Calculated properties

Task: estimate the r²SCAN result for NbPdPt2 in Pmmn.
Answer: partial DOS of Nb 4d states at E_F per eV and Nb atom 0.64, partial DOS of Pd 4d states at E_F per eV and Pd atom 0.29 and partial DOS of Pt 5d states at E_F per eV and Pt atom 0.25

Q: What does r²SCAN give for TbScGe₂O₇ in C2?
A: The m_e* (21° from [001]) is 0.42 mₑ, the conduction-band effective mass at 7° from [101] is 0.52 mₑ and the effective electron mass in the b direction is 0.53 mₑ.

Q: What does r²SCAN give for C11b Zr₂Cu?
A: The shear elastic modulus is 48.2 GPa, the modulus of elasticity in tension is 127 GPa, the ν is 0.32, the crystal density is 7.05 g/cc, the modulus of hydrostatic compression is 114 GPa and the universal elastic anisotropy (A_U) is 0.56.

Q: What does r²SCAN give for Sc₂Cu₂Sn in P4/mbm?
A: The shear elastic modulus is 54.4 GPa, the modulus of elasticity in tension is 138 GPa, the ν is 0.26, the crystal density is 6.25 g/cc, the modulus of hydrostatic compression is 96.3 GPa and the universal elastic anisotropy (A_U) is 0.41.

Task: estimate the r²SCAN result for SrCuInS₃ in P2₁/m.
Answer: absolute value of eQV_zz/h at the copper nucleus 5.95 MHz, highest Cu NQR frequency 3.28 MHz, EFG tensor eigenvalue V_zz for In -6.97 ×10²¹ V/m², η of the EFG at In 0.24, absolute value of eQV_zz/h at the indium nucleus 130 MHz and highest In NQR frequency 21.6 MHz

Q: What does r²SCAN+rVV10 give for CsNpTe2Cl in P21/m?
A: The effective electron mass in the b direction is 3.3 mₑ and the m_e* (3° from [001]) is 36 mₑ.

Q: What does r²SCAN give for Mg₂RhAg in P4/mmm?
A: The ΔH_f is -0.38 eV atom⁻¹.

Q: What does r²SCAN give for full-Heusler Mn₂VSi?
A: The imaginary dielectric function ε_2 (interband only) at 3 eV is 35 and the imaginary dielectric function ε_2 (interband only) at 5 eV is 8.6.

Task: estimate the r²SCAN result for Zr₃Cu₄Zn₄ in C2/m.
Answer: Re(ε) at 633 nm -2.7 and optical dielectric constant (imaginary part, 633 nm) 17

Q: What does r²SCAN give for Ba₂CaPt₇B₂ in R3̄m?
A: The imaginary dielectric function ε_2 (interband only) at 3 eV is 11 and the imaginary dielectric function ε_2 (interband only) at 5 eV is 6.7.

Task: estimate the r²SCAN result for VCrNiIr in Pmmm (remark: metallic, and in good metals electrons carry most of the heat).
Answer: bulk-to-shear modulus ratio 1.89, v_l 5.54 km/s, speed of sound (transverse waves) 3.09 km/s, Debye sound velocity v_D 3.44 km/s, T_D 439 K and minimum lattice contribution to the thermal conductivity 1.2 W m-1 K-1

Task: estimate the r²SCAN shifted to the HSE06 gap result for RbBiNb2O7 in Pmc21.
Answer: long-wavelength refractive index 2.10, high-frequency dielectric constant 4.41, refractive index at a wavelength of 589 nm 2.16, zero-frequency electronic birefringence Δn(0) 0.030, double refraction for 589 nm light 0.026 and Abbe coefficient 26

Q: What does r²SCAN+U give for BaMn(SeO₄)₂ in R3̄?
A: The bulk modulus K is 51 GPa.

Q: What does r²SCAN+rVV10 shifted to the HSE06 gap give for Cs₃ScSe₃ in C2/m?
A: The direct absorption edge (α = 1 μm⁻¹) is 3.69 eV, the computed absorption threshold measured from the band-gap energy is 0.49 eV, the direct absorption edge (α = 10 μm⁻¹) is 3.99 eV, the coefficient of direct absorption for 589 nm light is 0.00 per μm and the η_max of an ideal 0.5 μm thick solar cell (direct transitions only) is 0.9 %.

Q: What does r²SCAN give for BaCuSi in P213?
A: The electronic DOS at the Fermi energy is 0.45 per eV per atom.

Task: estimate the r²SCAN+rVV10 shifted to the HSE06 gap result for Cs₂Bi₂PuS₆ in C2/m.
Answer: long-wavelength refractive index 2.47, high-frequency dielectric constant 6.13, refractive index at a wavelength of 589 nm 2.74, zero-frequency electronic birefringence Δn(0) 0.232, double refraction for 589 nm light 0.398 and direct absorption edge (α = 1 μm⁻¹) 2.04 eV

Task: estimate the r²SCAN result for Sc₃MgAg₂ in P4/mmm.
Answer: product of resistivity and electron mean free path along the least favourable axis 13.7 ×10⁻¹⁶ Ω m²

Task: estimate the r²SCAN result for Ti₆TaSn in Amm2.
Answer: free-carrier plasma frequency 2.46 eV, r.m.s. Fermi speed 2.00 ×10⁵ m/s, electrical resistivity times electron MFP 17.5 ×10⁻¹⁶ Ω m², minimum plasma frequency 2.06 eV, highest plasma frequency ω_p in any direction 2.78 eV and best-axis ρλ 12.4 ×10⁻¹⁶ Ω m²

Q: What does r²SCAN give for SrRhAl₄Si₂ in P4/mmm?
A: The average interband dielectric loss factor ε″ over the 800–2500 nm band is 25.

Task: estimate the r²SCAN result for Ba₂Rh₂In in Immm.
Answer: reflectance at 450 nm 52 %, reflectance at 550 nm 48 %, reflectance at 633 nm 49 % and reflectance at 650 nm 49 %

Q: What does r²SCAN give for YHf₂Co₉ in R3̄m?
A: The per-atom electron population of the occupied Y(4d) states is 2.4, the normalized first moment of the occupied Y 4d projected density of states about E_F is -2.83 eV, the per-atom electron population of the occupied Hf(5d) states is 3.2, the normalized first moment of the occupied Hf 5d projected density of states about E_F is -2.78 eV, the per-atom electron population of the occupied Co(3d) states is 7.8 and the normalized first moment of the occupied Co 3d projected density of states about E_F is -2.61 eV.

Q: What does r²SCAN give for CsPO2F2 in Pnma?
A: The dE_g/dP is 161 meV/GPa, the computed change in band gap per unit volumetric strain is -2.43 eV, the computed V(∂E_g^dir/∂V) is -2.42 eV and the modulus of hydrostatic compression is 15.1 GPa.

Q: What does r²SCAN give for Ba₂Pd₇ZnP₃ in I4̄m2?
A: The free-carrier plasma frequency is 3.43 eV, the r.m.s. Fermi speed is 4.33 ×10⁵ m/s, the electrical resistivity times electron MFP is 19.3 ×10⁻¹⁶ Ω m², the minimum plasma frequency is 1.76 eV, the highest plasma frequency ω_p in any direction is 4.01 eV and the best-axis ρλ is 14.5 ×10⁻¹⁶ Ω m².

Q: What does r²SCAN give for Sc₂RhPd in P4/mmm?
A: The imaginary dielectric function ε_2 (interband only) at 0.5 eV is 59, the imaginary dielectric function ε_2 (interband only) at 0.75 eV is 41, the imaginary dielectric function ε_2 (interband only) at 1 eV is 21, the imaginary dielectric function ε_2 (interband only) at 1.25 eV is 13, the imaginary dielectric function ε_2 (interband only) at 1.5 eV is 9.6 and the imaginary dielectric function ε_2 (interband only) at 2 eV is 9.1.

Q: What does r²SCAN give for tin niobate (SnNb₂O₆) in R3m?
A: The electron effective mass in the ab plane is 4.7 mₑ.

Task: estimate the r²SCAN+rVV10 result for C₇H₁₀S₂ in Fdd2.
Answer: a-axis hole effective mass 4.0 mₑ, effective hole mass parallel to b 5.5 mₑ and effective hole mass along the crystallographic c axis 5.9 mₑ

Task: estimate the r²SCAN result for Rb₂Ti(PO₄)₂ in P3̄.
Answer: electron effective mass in the ab plane 2.7 mₑ

Q: What does r²SCAN give for Ni₂InSe₃ in P3̄m1?
A: The computed band gap E_g is 0.00 eV.

Task: estimate the r²SCAN+rVV10 result for CuPt₂F₁₂ in P1̄.
Answer: shear elastic modulus 20.7 GPa, modulus of elasticity in tension 52.4 GPa, ν 0.27, crystal density 6.32 g/cc, modulus of hydrostatic compression 36.9 GPa and universal elastic anisotropy (A_U) 0.35

Q: What does r²SCAN+U give for Sr2HoMoO6 in P21/c?
A: The EFG tensor eigenvalue V_zz for Sr is -4.92 ×10²¹ V/m², the η of the EFG at Sr is 0.46, the absolute value of eQV_zz/h at the strontium nucleus is 36.3 MHz, the highest Sr NQR frequency is 5.94 MHz, the EFG tensor eigenvalue V_zz for Mo is 9.85 ×10²¹ V/m² and the η of the EFG at Mo is 0.27.

Task: estimate the r²SCAN result for LaRuC₂ in Amm2.
Answer: free-carrier plasma frequency 3.52 eV, r.m.s. Fermi speed 4.50 ×10⁵ m/s, electrical resistivity times electron MFP 18.6 ×10⁻¹⁶ Ω m², minimum plasma frequency 0.97 eV, highest plasma frequency ω_p in any direction 4.59 eV and best-axis ρλ 11.1 ×10⁻¹⁶ Ω m²

Task: estimate the r²SCAN result for Ac₃RuO₆(BO₃) in P6₃.
Answer: atomic volume 14.7 Å3/atom